Simulation summary

[r2SCAN+D3(BJ)+SOC] monoclinic Sb3AsTe3 in #12: DOS within ~0.4 eV of EF = 0.129 states/eV per atom
[GGA-PBEsol] PtPd4Ni4 in I4/mmm, neutral Ni vacancy, 27-atom cell, from the pure elements: ΔEf = 1.35 eV
[GGA-PBEsol] FeCo4 in R-3m, (0001) surface, 4.0 Å film: DOS within ~0.2 eV of EF = 1.380 states/eV per atom, spin polarization near EF = -81.89 %, max. atomic spin moment ms = 2.786 μ_B
[r²SCAN] AlB2-type zirconium diboride, Sb-for-Zr substitution, with 12.5% antimony: DOS within ~0.4 eV of EF = 0.161 states/eV per atom
[HSE06+D3(BJ)] Hf3Zr2S2Se8 in Cm, sheet, 1 layer: computed energy band gap = 1.36 eV
[GGA-PBEsol] tetragonal Fe2TlSe2 in #139, (100) facet, 3.6 Å slab: E_vac − EF = 4.19 eV
[r2SCAN+rVV10] monoclinic chromium pentafluoride (CrF5) in #15, Cl-for-F substitution (site 2 of 3), 1/30 substitution (remark: doubtful): energy of substitution = 2.01 eV
[LDA] triclinic TiSnPt2Se8 in #2, Sb-for-Pt substitution, 1/4 substitution: DOS within ~0.4 eV of EF = 0.288 states/eV per atom
[WC] Ca2PoTe in P4/mmm (remark: doubtful: it includes the strain energy of another functional's geometry): mixing energy relative to CaPo and CaTe in the Fm-3m structure = 5.922 meV/atom
[r²SCAN] triclinic Sc6C2PSe3 in #2: lattice parameter a = 3.601 Å, lattice parameter b = 7.470 Å, c lattice constant = 8.267 Å
[rSCAN] Pb5SnSe6 in Amm2, sheet, 1 layer: computed min. direct gap = 1.502 eV
[GGA-PBEsol] orthorhombic silica (SiO2) in #58, Ge-for-Si substitution, 1/16 substitution: computed largest spacing between adjacent energy levels near the Fermi level = 5.309 eV, computed energy gap between occupied and unoccupied states = 5.309 eV [measured: undoped SiO2 (phase not stated): band gap 9.0 eV (indirect)]
[HSE] tetragonal SrLaSi4 in #119, (100) facet, 8.7 Å slab: DOS within ~0.2 eV of EF = 0.368 states/eV per atom
[EAM (force field)] tetragonal Zr2AuAg in #139, (100) facet, 8.5 Å slab: surface energy γ = 1.32 J/m²
[r²SCAN] rhombohedral Hf6Zn7 in #166, (10-11) facet, 8.8 Å slab: E_vac − EF = 3.69 eV
[HSEsol] orthorhombic ordered CdS0.75Se0.25 in #31, Pb-for-Cd substitution (site 1 of 3), 1/16 substitution: computed largest spacing between adjacent energy levels near the Fermi level = 1.597 eV, computed energy gap between occupied and unoccupied states = 1.597 eV